## SrIn3 (space group P6_3/mmc, #194), structure optimized with r2SCAN
r²SCAN + Boltzmann transport with a constant mean free path results
remark: not checked against measurements
transverse orbital magnetoresistance Δρ/ρ (averaged over three axes, with field times mean free path at 100 T nm): 3.4 %
transverse orbital magnetoresistance Δρ/ρ (averaged over three axes, with field times mean free path at 1000 T nm): 79 %
longitudinal orbital magnetoresistance Δρ/ρ (averaged over three axes, with field times mean free path at 100 T nm): 1.4 %
longitudinal orbital magnetoresistance Δρ/ρ (averaged over three axes, with field times mean free path at 1000 T nm): 23 %

## Lu4Ni13C4 (space group Cmmm, #65), r²SCAN geometry, c < a < b setting
HSE06 + Boltzmann transport with a constant mean free path results
remark: not checked against measurements
transverse orbital magnetoresistance Δρ/ρ (averaged over three axes, with field times mean free path at 100 T nm): 4.1 %
transverse orbital magnetoresistance Δρ/ρ (averaged over three axes, with field times mean free path at 1000 T nm): 78 %
longitudinal orbital magnetoresistance Δρ/ρ (averaged over three axes, with field times mean free path at 100 T nm): 1.5 %
longitudinal orbital magnetoresistance Δρ/ρ (averaged over three axes, with field times mean free path at 1000 T nm): 21 %

## Li7Pb2 (space group P-3m1), r2SCAN structure
r²SCAN + Boltzmann transport with a constant mean free path results
remark: not checked against measurements
transverse orbital magnetoresistance Δρ/ρ (averaged over three axes, with field times mean free path at 100 T nm): 1.7 %
transverse orbital magnetoresistance Δρ/ρ (averaged over three axes, with field times mean free path at 1000 T nm): 50 %
longitudinal orbital magnetoresistance Δρ/ρ (averaged over three axes, with field times mean free path at 100 T nm): 0.60 %
longitudinal orbital magnetoresistance Δρ/ρ (averaged over three axes, with field times mean free path at 1000 T nm): 11 %

## fluorite-type CoSi2 (space group Fm-3m), r2SCAN structure
LAK + Boltzmann transport with a constant mean free path results
remark: not checked against measurements
transverse orbital magnetoresistance Δρ/ρ (averaged over three axes, with field times mean free path at 100 T nm): 0.16 %
transverse orbital magnetoresistance Δρ/ρ (averaged over three axes, with field times mean free path at 1000 T nm): 6.2 %
longitudinal orbital magnetoresistance Δρ/ρ (averaged over three axes, with field times mean free path at 100 T nm): 0.12 %
longitudinal orbital magnetoresistance Δρ/ρ (averaged over three axes, with field times mean free path at 1000 T nm): 4.8 %

## Lu5Si3 (space group P63/mcm), r2SCAN structure
LAK + Boltzmann transport with a constant mean free path results
remark: not checked against measurements
transverse orbital magnetoresistance Δρ/ρ (averaged over three axes, with field times mean free path at 100 T nm): 2.0 %
transverse orbital magnetoresistance Δρ/ρ (averaged over three axes, with field times mean free path at 1000 T nm): 42 %
longitudinal orbital magnetoresistance Δρ/ρ (averaged over three axes, with field times mean free path at 100 T nm): 0.71 %
longitudinal orbital magnetoresistance Δρ/ρ (averaged over three axes, with field times mean free path at 1000 T nm): 13 %

## LaPt2Si2 (space group P4/nmm, #129), structure optimized with r2SCAN
LAK + Boltzmann transport with a constant mean free path results
remark: not checked against measurements
transverse orbital magnetoresistance Δρ/ρ (averaged over three axes, with field times mean free path at 100 T nm): 2.5 %
transverse orbital magnetoresistance Δρ/ρ (averaged over three axes, with field times mean free path at 1000 T nm): 60 %
longitudinal orbital magnetoresistance Δρ/ρ (averaged over three axes, with field times mean free path at 100 T nm): 0.98 %
longitudinal orbital magnetoresistance Δρ/ρ (averaged over three axes, with field times mean free path at 1000 T nm): 17 %

## Lu5Pt3 (space group P6_3/mcm, #193), structure optimized with r2SCAN
HSE06 + Boltzmann transport with a constant mean free path results
remark: not checked against measurements
transverse orbital magnetoresistance Δρ/ρ (averaged over three axes, with field times mean free path at 100 T nm): 2.7 %
transverse orbital magnetoresistance Δρ/ρ (averaged over three axes, with field times mean free path at 1000 T nm): 67 %
longitudinal orbital magnetoresistance Δρ/ρ (averaged over three axes, with field times mean free path at 100 T nm): 1.2 %
longitudinal orbital magnetoresistance Δρ/ρ (averaged over three axes, with field times mean free path at 1000 T nm): 26 %

## Pb2Bi2Te5 (space group P-3m1, #164), structure optimized with r2SCAN
HSE06 + Boltzmann transport with a constant mean free path results
remark: not checked against measurements; without dispersion, so weakly bound layers or chains may lie too far apart; its Fermi surface is small, so slight doping could change this greatly; it has a gap, or nearly one, in some functional, so may be no metal; this method found a gap on its coarse mesh, which may be false
transverse orbital magnetoresistance Δρ/ρ (averaged over three axes, with field times mean free path at 100 T nm): 23 %
transverse orbital magnetoresistance Δρ/ρ (averaged over three axes, with field times mean free path at 1000 T nm): 560 %
longitudinal orbital magnetoresistance Δρ/ρ (averaged over three axes, with field times mean free path at 100 T nm): 14 %
longitudinal orbital magnetoresistance Δρ/ρ (averaged over three axes, with field times mean free path at 1000 T nm): 100 %

## B2 YMg (space group Pm-3m, #221), structure optimized with r2SCAN
PBEsol + Boltzmann transport with a constant mean free path results
remark: not checked against measurements
transverse orbital magnetoresistance Δρ/ρ (averaged over three axes, with field times mean free path at 100 T nm): 0.69 %
transverse orbital magnetoresistance Δρ/ρ (averaged over three axes, with field times mean free path at 1000 T nm): 14 %
longitudinal orbital magnetoresistance Δρ/ρ (averaged over three axes, with field times mean free path at 100 T nm): 0.36 %
longitudinal orbital magnetoresistance Δρ/ρ (averaged over three axes, with field times mean free path at 1000 T nm): 8.4 %

## CsCl-type LaTl (space group Pm-3m), r2SCAN structure
PBEsol + Boltzmann transport with a constant mean free path results
remark: not checked against measurements
transverse orbital magnetoresistance Δρ/ρ (averaged over three axes, with field times mean free path at 100 T nm): 1.1 %
transverse orbital magnetoresistance Δρ/ρ (averaged over three axes, with field times mean free path at 1000 T nm): 41 %
longitudinal orbital magnetoresistance Δρ/ρ (averaged over three axes, with field times mean free path at 100 T nm): 0.51 %
longitudinal orbital magnetoresistance Δρ/ρ (averaged over three axes, with field times mean free path at 1000 T nm): 15 %

## Ca2Pd3Sb4 (space group I4/mmm, #139), structure optimized with r2SCAN
HSE06 + Boltzmann transport with a constant mean free path results
remark: not checked against measurements
transverse orbital magnetoresistance Δρ/ρ (averaged over three axes, with field times mean free path at 100 T nm): 4.9 %
transverse orbital magnetoresistance Δρ/ρ (averaged over three axes, with field times mean free path at 1000 T nm): 110 %
longitudinal orbital magnetoresistance Δρ/ρ (averaged over three axes, with field times mean free path at 100 T nm): 1.8 %
longitudinal orbital magnetoresistance Δρ/ρ (averaged over three axes, with field times mean free path at 1000 T nm): 20 %

## Rb2Au3Tl (space group Pmma), r2SCAN structure, axes a < b < c
r²SCAN + Boltzmann transport with a constant mean free path results
remark: not checked against measurements
transverse orbital magnetoresistance Δρ/ρ (averaged over three axes, with field times mean free path at 100 T nm): 3.6 %
transverse orbital magnetoresistance Δρ/ρ (averaged over three axes, with field times mean free path at 1000 T nm): 160 %
longitudinal orbital magnetoresistance Δρ/ρ (averaged over three axes, with field times mean free path at 100 T nm): 1.2 %
longitudinal orbital magnetoresistance Δρ/ρ (averaged over three axes, with field times mean free path at 1000 T nm): 17 %

## Ta2B (space group I4/mcm, #140), structure optimized with r2SCAN
PBEsol + Boltzmann transport with a constant mean free path results
remark: not checked against measurements; the lattice has imaginary phonons at 295 K in one or more functionals
transverse orbital magnetoresistance Δρ/ρ (averaged over three axes, with field times mean free path at 100 T nm): 1.1 %
transverse orbital magnetoresistance Δρ/ρ (averaged over three axes, with field times mean free path at 1000 T nm): 30 %
longitudinal orbital magnetoresistance Δρ/ρ (averaged over three axes, with field times mean free path at 100 T nm): 0.83 %
longitudinal orbital magnetoresistance Δρ/ρ (averaged over three axes, with field times mean free path at 1000 T nm): 21 %

## Rh5Ga2As (space group Pbam, #55), r²SCAN geometry, c < a < b setting
LAK + Boltzmann transport with a constant mean free path results
remark: not checked against measurements
transverse orbital magnetoresistance Δρ/ρ (averaged over three axes, with field times mean free path at 100 T nm): 2.4 %
transverse orbital magnetoresistance Δρ/ρ (averaged over three axes, with field times mean free path at 1000 T nm): 56 %
longitudinal orbital magnetoresistance Δρ/ρ (averaged over three axes, with field times mean free path at 100 T nm): 1.2 %
longitudinal orbital magnetoresistance Δρ/ρ (averaged over three axes, with field times mean free path at 1000 T nm): 23 %

## Ir2P (space group Fm-3m), r2SCAN structure
PBEsol + Boltzmann transport with a constant mean free path results
remark: not checked against measurements; the lattice has imaginary phonons at 295 K in one or more functionals
transverse orbital magnetoresistance Δρ/ρ (averaged over three axes, with field times mean free path at 100 T nm): 0.44 %
transverse orbital magnetoresistance Δρ/ρ (averaged over three axes, with field times mean free path at 1000 T nm): 16 %
longitudinal orbital magnetoresistance Δρ/ρ (averaged over three axes, with field times mean free path at 100 T nm): 0.12 %
longitudinal orbital magnetoresistance Δρ/ρ (averaged over three axes, with field times mean free path at 1000 T nm): 2.8 %

## Hf2Be17 (space group R-3m, #166), structure optimized with r2SCAN
PBEsol + Boltzmann transport with a constant mean free path results
remark: not checked against measurements
transverse orbital magnetoresistance Δρ/ρ (averaged over three axes, with field times mean free path at 100 T nm): 3.2 %
transverse orbital magnetoresistance Δρ/ρ (averaged over three axes, with field times mean free path at 1000 T nm): 64 %
longitudinal orbital magnetoresistance Δρ/ρ (averaged over three axes, with field times mean free path at 100 T nm): 1.8 %
longitudinal orbital magnetoresistance Δρ/ρ (averaged over three axes, with field times mean free path at 1000 T nm): 29 %

## cubic Laves phase TaCr2, structure optimized with r2SCAN
r²SCAN + Boltzmann transport with a constant mean free path results
remark: not checked against measurements
transverse orbital magnetoresistance Δρ/ρ (averaged over three axes, with field times mean free path at 100 T nm): 0.36 %
transverse orbital magnetoresistance Δρ/ρ (averaged over three axes, with field times mean free path at 1000 T nm): 15 %
longitudinal orbital magnetoresistance Δρ/ρ (averaged over three axes, with field times mean free path at 100 T nm): 0.17 %
longitudinal orbital magnetoresistance Δρ/ρ (averaged over three axes, with field times mean free path at 1000 T nm): 7.8 %

## Zr3Al3C5 (space group P6_3/mmc, #194), structure optimized with r2SCAN
r²SCAN + spin-orbit coupling + Boltzmann transport with a constant mean free path results
remark: not checked against measurements
transverse orbital magnetoresistance Δρ/ρ (averaged over three axes, with field times mean free path at 100 T nm): 6.2 %
transverse orbital magnetoresistance Δρ/ρ (averaged over three axes, with field times mean free path at 1000 T nm): 140 %
longitudinal orbital magnetoresistance Δρ/ρ (averaged over three axes, with field times mean free path at 100 T nm): 0.024 %
longitudinal orbital magnetoresistance Δρ/ρ (averaged over three axes, with field times mean free path at 1000 T nm): 0.83 %

## LaIrP (space group I4_1md, #109), structure optimized with r2SCAN
PBEsol + Boltzmann transport with a constant mean free path results
remark: not checked against measurements
transverse orbital magnetoresistance Δρ/ρ (averaged over three axes, with field times mean free path at 100 T nm): 2.0 %
transverse orbital magnetoresistance Δρ/ρ (averaged over three axes, with field times mean free path at 1000 T nm): 49 %
longitudinal orbital magnetoresistance Δρ/ρ (averaged over three axes, with field times mean free path at 100 T nm): 0.55 %
longitudinal orbital magnetoresistance Δρ/ρ (averaged over three axes, with field times mean free path at 1000 T nm): 11 %

## Nb7Ru6B8 (space group P6/m, #175), structure optimized with r2SCAN
LAK + Boltzmann transport with a constant mean free path results
remark: not checked against measurements
transverse orbital magnetoresistance Δρ/ρ (averaged over three axes, with field times mean free path at 100 T nm): 3.5 %
transverse orbital magnetoresistance Δρ/ρ (averaged over three axes, with field times mean free path at 1000 T nm): 92 %
longitudinal orbital magnetoresistance Δρ/ρ (averaged over three axes, with field times mean free path at 100 T nm): 1.5 %
longitudinal orbital magnetoresistance Δρ/ρ (averaged over three axes, with field times mean free path at 1000 T nm): 26 %

## BaTl4 (space group C2/m), r2SCAN structure, axes b < c < a
LAK + Boltzmann transport with a constant mean free path results
remark: not checked against measurements
transverse orbital magnetoresistance Δρ/ρ (averaged over three axes, with field times mean free path at 100 T nm): 5.4 %
transverse orbital magnetoresistance Δρ/ρ (averaged over three axes, with field times mean free path at 1000 T nm): 120 %
longitudinal orbital magnetoresistance Δρ/ρ (averaged over three axes, with field times mean free path at 100 T nm): 2.7 %
longitudinal orbital magnetoresistance Δρ/ρ (averaged over three axes, with field times mean free path at 1000 T nm): 41 %

## LaCo2B2 (space group I4/mmm), r2SCAN structure
HSE06 + Boltzmann transport with a constant mean free path results
remark: not checked against measurements
transverse orbital magnetoresistance Δρ/ρ (averaged over three axes, with field times mean free path at 100 T nm): 0.62 %
transverse orbital magnetoresistance Δρ/ρ (averaged over three axes, with field times mean free path at 1000 T nm): 18 %
longitudinal orbital magnetoresistance Δρ/ρ (averaged over three axes, with field times mean free path at 100 T nm): 0.40 %
longitudinal orbital magnetoresistance Δρ/ρ (averaged over three axes, with field times mean free path at 1000 T nm): 12 %

## LaPd (space group Cmcm, #63), structure optimized with r2SCAN, axes chosen so that b > c > a
HSE06 + Boltzmann transport with a constant mean free path results
remark: not checked against measurements
transverse orbital magnetoresistance Δρ/ρ (averaged over three axes, with field times mean free path at 100 T nm): 1.2 %
transverse orbital magnetoresistance Δρ/ρ (averaged over three axes, with field times mean free path at 1000 T nm): 28 %
longitudinal orbital magnetoresistance Δρ/ρ (averaged over three axes, with field times mean free path at 100 T nm): 0.67 %
longitudinal orbital magnetoresistance Δρ/ρ (averaged over three axes, with field times mean free path at 1000 T nm): 18 %

## IrBi2 (space group P2_1/c, #14), after r2SCAN structural relaxation, unit cell with b < a < c
HSE06 + Boltzmann transport with a constant mean free path results
remark: not checked against measurements; without dispersion, so weakly bound layers or chains may lie too far apart; its Fermi surface is small, so slight doping could change this greatly
transverse orbital magnetoresistance Δρ/ρ (averaged over three axes, with field times mean free path at 100 T nm): 5.7 %
transverse orbital magnetoresistance Δρ/ρ (averaged over three axes, with field times mean free path at 1000 T nm): 260 %
longitudinal orbital magnetoresistance Δρ/ρ (averaged over three axes, with field times mean free path at 100 T nm): 1.5 %
longitudinal orbital magnetoresistance Δρ/ρ (averaged over three axes, with field times mean free path at 1000 T nm): 16 %